Calculated properties

CaHgI₂ (R3̄m, no. 166) by PET-OMat-S (machine-learned potential) (remark: without LO-TO splitting) → highest zone-center phonon 204 cm-1
Na₂SnGeTe₄ (Fmm2, no. 42) by r²SCAN (remark: without LO-TO splitting) → highest zone-center phonon 223 cm-1
SnCSi (P3m1, no. 156) by PBEsol (remark: without LO-TO splitting) → highest zone-center phonon 666 cm-1
Y4CS3 (I4/mmm) by HSE06 (remark: without LO-TO splitting) → highest zone-center phonon 461 cm-1
SnHfSi₂O₈ (Cmm2, no. 35) by PET-OMAD-S (machine-learned potential) (remark: without LO-TO splitting) → highest zone-center phonon 858 cm-1
BaMg₅P₄ (P3̄m1, no. 164), uniaxial strain ∥ [11̄00]: +2.25%, transverse dimensions constant by r²SCAN (remark: without LO-TO splitting) → highest zone-center phonon 354 cm-1
HfTiCN (Pmma, no. 51) by PBEsol (remark: without LO-TO splitting) → highest zone-center phonon 734 cm-1
Ba₂ZnTe₂F₂ (P4̄m2, no. 115) by r²SCAN (remark: without LO-TO splitting) → highest zone-center phonon 259 cm-1
Hf₂TaW₂N₅ (P3m1, no. 156) by MACE-MPA-0 (machine-learned potential) (remark: without LO-TO splitting) → highest zone-center phonon 479 cm-1
BaIn4Bi2 (C2/m) by r²SCAN (remark: without LO-TO splitting) → highest zone-center phonon 128 cm-1
AuSnSb (P3m1, no. 156) by r²SCAN (remark: without LO-TO splitting) → highest zone-center phonon 127 cm-1
TiMnRhSn (F4̄3m, no. 216) by r²SCAN (remark: without LO-TO splitting) → highest zone-center phonon 250 cm-1
Mn₂OSe (I4̄2d, no. 122), with the lattice vectors of Cd₂OSe by r²SCAN (remark: without LO-TO splitting) → highest zone-center phonon 335 cm-1
AgCr₄NiSe₈ (F4̄3m, no. 216) by r²SCAN (remark: doubtful: the run may have ended in a false, metastable or unconverged electronic or spin state; without LO-TO splitting) → highest zone-center phonon 275 cm-1
HfCuNi₃Zn (R3m, no. 160) by PET-OMat-S (machine-learned potential) (remark: without LO-TO splitting) → highest zone-center phonon 380 cm-1
NaRa₂O₆Br (Fm3̄m, no. 225) by HSE06 (remark: without LO-TO splitting) → highest zone-center phonon 669 cm-1
Cs2SrMgBr6 (Fm-3m) by HSE06 (remark: without LO-TO splitting) → highest zone-center phonon 215 cm-1
YAg₂Al₃ (P6/mmm, no. 191) by HSE06 (remark: without LO-TO splitting) → highest zone-center phonon 418 cm-1
Ag4IClBr2 (I-4) by PET-OMat-S (machine-learned potential) (remark: without LO-TO splitting) → highest zone-center phonon 157 cm-1
Ta₂Se₃ (P2₁/m, no. 11), -3% (010) biaxial strain by PBEsol (remark: without LO-TO splitting) → highest zone-center phonon 291 cm-1
MoV₄ (I4/m, no. 87) by MACE-MPA-0 (machine-learned potential) (remark: without LO-TO splitting) → highest zone-center phonon 266 cm-1
InAl₃NSb₃ (R3m, no. 160) by LDA (remark: without LO-TO splitting) → highest zone-center phonon 684 cm-1
ordered PbSe₀.₅Te₀.₅ (Pmm2, no. 25), uniaxial strain ∥ [010]: +2.4%, transverse dimensions constant by HISS (remark: without LO-TO splitting) → highest zone-center phonon 99 cm-1
Ta₄VC₂N₃ (P3m1, no. 156) by SevenNet-0 (machine-learned potential) (remark: without LO-TO splitting) → highest zone-center phonon 638 cm-1